Formula	Case	Theory	Remark	Ti 2p3/2 binding energy (referenced to the vacuum level of the adsorbate-free surface, calibrated to one measured line) [eV]
pristine anatase TiO₂(101)	surface Ti atom (bonded to 5 O, and to O of the adsorbate; 0.7 Å below the adsorbate-free surface's top heavy atom) beside intact adsorbed acetone, surface coverage 0.86 nm⁻²	r²SCAN ΔSCF on r²SCAN+rVV10 geometries	its calibration, in a metal, may not carry over; less sure for a transition metal in a compound	463.47